{"formula": "IrFeRuSi", "sg": "F-43m", "xc": "TM", "DOS near EF (about ±0.4 eV) [states/eV per atom]": 0.683, "electron spin polarization in an energy window around EF [%]": -58.16, "max. atomic spin moment ms [μ_B]": 3.076}
{"formula": "In7Au2Ba3", "sg": "R-3m", "case": "Ga atom occupying an Au lattice site (GaAu), doped with 16.7% gallium", "xc": "PBEsol", "DOS near EF (about ±0.4 eV) [states/eV per atom]": 0.460}